Calculated properties

At the DFT (r2SCAN) level, CaCrO₄ [I4₁/amd] shows a theoretical energy gap of 2.59 eV.
At the r²SCAN+rVV10 level, Ag₁₆CuZn₇Sn₈Te₈S₂₄ [Cm] shows a crystallographic density Dx of 5.33 g/cm3, an energy relative to competing phases of 80 meV/atom, an energy of cohesion of 3.31 eV per atom and an electronic DOS g(EF) of 0.20 per eV per atom.
At the r²SCAN+rVV10 level, NdTe [Fm-3m] (species: Nd Te) shows an energy to give off solid Nd of 1.14 eV per Nd atom, a mass fraction released as Nd in the first step of 8.8 %, an energy required to release Te as the elemental solid of 3.28 eV per Te atom and a mass fraction released as Te in the first step of 15.6 %.
According to DFT (r2SCAN), a neutral Ag monovacancy in Ag₂GeSeS₂ [Cmc2₁] (Ag-rich) has a ΔEf of 0.83 eV.